| formula | symmetry | case | method | remark | formation energy E_f [eV] |
|---|---|---|---|---|---|
| tetragonal Cs2NbBr2I4 | No. 139 | neutral niobium vacancy (V_{Nb}), 36-atom simulation cell, with respect to the elemental phases | LDA | doubtful: it includes the strain energy of another functional's geometry | 3.8 |
| MgSnSb | P1 | neutral Mg-on-Sn antisite (site 2 of 2), 24-atom cell, from the pure elements | PBEsol | - | 0.3 |
| tetragonal Sc3Ru2Ni | No. 123 | neutral interstitial hydrogen atom (H_{i}), 24-atom simulation cell, with respect to the elemental phases | r2SCAN+SOC | - | -0.7 |
| tetragonal CaSO4 | No. 88 | neutral sulfur vacancy (V_{S}), 24-atom simulation cell, with respect to the elemental phases | PBEsol | - | 9.4 |
| trigonal CdGeTeO6 | No. 149 | neutral oxygen vacancy (V_{O}), 27-atom simulation cell, with respect to the elemental phases | r2SCAN | - | 2.9 |
| tetragonal TaVW4Mo2 | No. 115 | neutral tantalum antisite on the vanadium site (Ta_{V}), 32-atom simulation cell, with respect to the elemental phases | r2SCAN+D3(BJ)-ATM | - | -0.1 |
| trigonal Hf2ZrS4Te2 | No. 164 | neutral tellurium vacancy (V_{Te}), 36-atom simulation cell, with respect to the elemental phases | HSE06+D3(BJ) | doubtful: it includes the strain energy of another functional's geometry | 3.6 |
| monoclinic SrMg3SnN4 | No. 8 | neutral nitrogen vacancy (V_{N}) (site 4 of 4), 27-atom simulation cell, with respect to the elemental phases | PBEsol | - | 2.5 |